First-principles data

Within PBEsol+DMFT at 600 K with a fixed double counting, orthorhombic Mn3FeBe2B4 [Amm2, No. 38] (double counting: fixed, bands: pbesol, kelvin: 600) is found to have a proportion of states on the magnetic ions at the poorer edge of the DMFT band gap, defined as 0 if the gap is absent or set by a broad band of 0.00 %.
tetragonal Sr4Ti3VN8 [P4mm, No. 99] was studied in revTPSS, where its volume per atom equals 14 Å3/atom.
triclinic NbMoSn2 [P-1, No. 2] was studied in r2SCAN, where its heat of formation equals 0.0 eV atom⁻¹.
monoclinic MoNi2ZnP3 [Pm, No. 6] was studied in r2SCAN+rVV10, where its signed distance to the hull of all other phases (positive above) equals 70 meV atom⁻¹, its cohesion energy equals 4.48 eV atom⁻¹ and its density of states at the Fermi level equals 0.35 per eV per atom.
trigonal Ca3ZrSe4 [P3m1, No. 156] was studied in HSE06, where its calculated bandgap energy equals 0.5 eV.
orthorhombic NbMnSi [Pnma, No. 62] was studied in r2SCAN, where its crystallographic density Dx equals 6.90 g/cm³, its cohesion energy equals 5.39 eV atom⁻¹ and its density of states at the Fermi level equals 0.296 per eV per atom.
Ag2GaBO4 [R-3m] was studied in r2SCAN, where its net spin moment equals 0.0 Bohr magnetons per atom.
Within r2SCAN, trigonal CrAu5 [P-3m1, No. 164] is found to have a calculated bandgap energy of 0.0 eV.
Within r2SCAN+rVV10, Au5SbS4 [P21/c] is found to have a volume per atom of 23 Å3/atom.
AgBi2SbO6 [P21/c] was studied in r2SCAN+rVV10, where its net spin moment equals 0.0 Bohr magnetons per atom.
monoclinic Sr2CoSe4 [P2_1/c, No. 14] was studied in r2SCAN, where its crystallographic density Dx equals 5.18 g/cm³, its signed distance to the hull of all other phases (positive above) equals 70 meV atom⁻¹, its cohesion energy equals 4.06 eV atom⁻¹ and its density of states at the Fermi level equals 0.17 per eV per atom.
Li5GaS4 [P-42m] was studied in r2SCANh, where its calculated direct gap Eg^dir equals 3.50 eV, its bandgap calculated with spin–orbit coupling (SOC) equals 3.34 eV, its crystallographic density Dx equals 2.26 g/cm³ and its signed distance to the hull of all other phases (positive above) equals 102 meV atom⁻¹.